First-principles data

crystal  space group  case  method  remark  calculated energy band gap [eV]
AgAsSe  No. 164  keeping the CuAsSe lattice  r²SCAN  -  0.00
La$_2$GaFeO$_6$  No. 148  -  HISS  not the ground state  4.34
FrIn$_2$Cl$_3$  No. 139  -  PBEsol  -  2.15
lithium azide  No. 166  -  HSE06  -  5.13
GeSi$_3$  No. 160  (0001) biaxial strain, ε = +0.8%  PBE0  -  1.69
Ir$_2$Cu$_2$Ag  No. 12  -  HSE06  -  0.00
HgZnSSe  No. 160  (0001) biaxial strain, ε = -1.5%  r2SCANh  -  0.61
TaCo$_5$  No. 65  keeping the TaRh$_5$ lattice  r²SCAN  -  0.00
Ca$_3$SnS$_4$  No. 123  -  HSE06  -  0.74
MgPb$_2$Sn$_3$Te$_6$  No. 12  -  HSE06  -  0.90
MgZrIrAl  No. 216  -  HSE06  -  1.46
Cs$_2$AsF$_5$  No. 107  -  QSGW  -  8.77